AlCuNi2 (I4/mmm, no. 139) | hybrid DFT (HSE06) | density of states within about 0.2 eV of the Fermi level 0.213 states/eV per atom | mean Fermi velocity 10.18 10⁵ m/s
Hf4Ti (R-3m, no. 166) | DFT (LDA) | density of states within about 0.2 eV of the Fermi level 1.815 states/eV per atom | largest spin moment on one atom 0.000 μB
TaTi2W5 (C2/m, no. 12) | r²SCAN+SOC | density of states within about 0.2 eV of the Fermi level 0.933 states/eV per atom
NbVC (P21/m) | hybrid DFT (HSE06) | density of states within about 0.2 eV of the Fermi level 0.243 states/eV per atom
C2Ge3Si5 (R3m, no. 160), at p = 6 GPa | optPBE-vdW | density of states within about 0.2 eV of the Fermi level 0.139 states/eV per atom
PPt3Y (P4mm, no. 99), -3% (001) biaxial strain, out-of-plane dimension fixed | DFT (r2SCAN) | density of states within about 0.2 eV of the Fermi level 0.368 states/eV per atom | energy relative to the unstrained cell 43.09 meV/atom | mean in-plane stress, positive in tension -14.38 GPa
Hf2N2Ta (R3m, no. 160) | DFT (r2SCAN) | density of states within about 0.2 eV of the Fermi level 0.356 states/eV per atom | Drude plasma energy (mean over directions) 2.962 eV | Drude plasma energy (in the basal plane) 3.011 eV | Drude plasma energy (along c) 2.862 eV | resistivity times mean free path, ρλ (mean over directions) 21.00 10⁻¹⁶ Ω m² | resistivity times mean free path, ρλ (in the basal plane) 20.66 10⁻¹⁶ Ω m²
Ti2NAs (R3m) | HSE12 | density of states within about 0.2 eV of the Fermi level 0.129 states/eV per atom
GePtZr (P-6m2, no. 187) | DFT-PBEsol | density of states within about 0.2 eV of the Fermi level 0.386 states/eV per atom | mean Fermi velocity 5.346 10⁵ m/s | energy relative to the F-43m structure 38.97 meV/atom
Co4TaW (Cmmm, no. 65) | DFT (r2SCAN) (remark: doubtful: it relaxed to a cell whose proportions differ from the given one's by over 8%) | density of states within about 0.2 eV of the Fermi level 0.693 states/eV per atom | spin polarisation near the Fermi level -24.21 % | shear modulus (Hill average) 77.23 GPa | Young's modulus (Hill average) 207.3 GPa | largest spin moment on one atom 1.611 μB | Poisson's ratio (Hill average) 0.342
CoO2Pt delafossite, under biaxial strain of +3% in the (10-10) plane | HISS | density of states within about 0.2 eV of the Fermi level 0.053 states/eV per atom | energy relative to the unstrained cell 34.19 meV/atom | mean in-plane stress, positive in tension 17.61 GPa
P2RhRuSr (I-4m2, no. 119) | DFT (r2SCAN) | density of states within about 0.2 eV of the Fermi level 0.306 states/eV per atom | Drude plasma energy (mean over directions) 3.604 eV | Drude plasma energy (in the basal plane) 4.108 eV | Drude plasma energy (along c) 2.283 eV | resistivity times mean free path, ρλ (mean over directions) 22.58 10⁻¹⁶ Ω m² | resistivity times mean free path, ρλ (in the basal plane) 17.68 10⁻¹⁶ Ω m²
hexagonal ZrO (P-62m) | r²SCAN+rVV10 | density of states within about 0.2 eV of the Fermi level 0.029 states/eV per atom
Hf3Pb2Ti (Fmm2, no. 42) | WC | density of states within about 0.2 eV of the Fermi level 0.465 states/eV per atom
C2InSc4Si (P-6m2, no. 187) | r²SCAN+SOC | density of states within about 0.2 eV of the Fermi level 0.369 states/eV per atom
NNb2Ta (Cmmm, no. 65), same cell size and shape as TaCr2N | DFT (r2SCAN) | density of states within about 0.2 eV of the Fermi level 0.502 states/eV per atom | mean Fermi velocity 5.180 10⁵ m/s
AsSiW6 (Pm-3, no. 200) | DFT (LDA) | density of states within about 0.2 eV of the Fermi level 0.504 states/eV per atom
LiTa2 (P2_1/m, no. 11), at p = 15 GPa | r²SCAN+SOC | density of states within about 0.2 eV of the Fermi level 0.803 states/eV per atom
Mg2Pd (I4/mmm, no. 139) | r²SCAN+SOC | density of states within about 0.2 eV of the Fermi level 0.351 states/eV per atom | mean Fermi velocity 9.030 10⁵ m/s
NiTa3 (Pm-3n, no. 223), same cell size and shape as Ta3Pd | DFT (r2SCAN) | density of states within about 0.2 eV of the Fermi level 0.979 states/eV per atom | largest spin moment on one atom 0.000 μB
AgAlTiZn (Pmmm, no. 47) | DFT (LDA) | density of states within about 0.2 eV of the Fermi level 0.638 states/eV per atom | mean Fermi velocity 3.983 10⁵ m/s
CrV7 (I4/mmm, no. 139) | DFT (LDA) | density of states within about 0.2 eV of the Fermi level 1.617 states/eV per atom
HfTe (P-6m2, no. 187) | optB88-vdW | density of states within about 0.2 eV of the Fermi level 0.135 states/eV per atom
HfMo3N4 (Pm-3m), on the lattice of HfTi3N4 | DFT-PBEsol | density of states within about 0.2 eV of the Fermi level 0.694 states/eV per atom
AgAl5NbTi (P4/mmm, no. 123) | DFT (LDA) | density of states within about 0.2 eV of the Fermi level 0.779 states/eV per atom
NbAl (Cmcm) | hybrid DFT (HSE06) | density of states within about 0.2 eV of the Fermi level 0.232 states/eV per atom | mean Fermi velocity 5.601 10⁵ m/s
Cu3Te2 (P-3m1, no. 164), same cell size and shape as Ag3Te2 | DFT-PBEsol | density of states within about 0.2 eV of the Fermi level 0.475 states/eV per atom | Drude plasma energy (mean over directions) 3.756 eV | Drude plasma energy (in the basal plane) 3.995 eV | Drude plasma energy (along c) 3.226 eV | resistivity times mean free path, ρλ (mean over directions) 19.46 10⁻¹⁶ Ω m² | resistivity times mean free path, ρλ (in the basal plane) 18.11 10⁻¹⁶ Ω m²
Ni4SnY (Cmmm, no. 65), same cell size and shape as YNi4Ge | hybrid DFT (HSE06) | density of states within about 0.2 eV of the Fermi level 0.452 states/eV per atom
Nb3Au2 (I4/mmm) | AM05+SOC | density of states within about 0.2 eV of the Fermi level 0.700 states/eV per atom
Mn3Si4 (I4/mmm, no. 139) | DFT-PBEsol | density of states within about 0.2 eV of the Fermi level 0.625 states/eV per atom | shear modulus (Hill average) 109.0 GPa | Young's modulus (Hill average) 282.5 GPa | elastic constant C11 376.7 GPa | elastic constant C12 171.7 GPa | elastic constant C13 139.7 GPa
GePtZr4 (I422, no. 97) | DFT (r2SCAN) | density of states within about 0.2 eV of the Fermi level 1.022 states/eV per atom | Drude plasma energy (mean over directions) 3.034 eV | Drude plasma energy (in the basal plane) 2.900 eV | Drude plasma energy (along c) 3.286 eV | resistivity times mean free path, ρλ (mean over directions) 16.29 10⁻¹⁶ Ω m² | resistivity times mean free path, ρλ (in the basal plane) 16.70 10⁻¹⁶ Ω m²
Ag5Hf (P4/mmm, no. 123) | mBEEF | density of states within about 0.2 eV of the Fermi level 0.516 states/eV per atom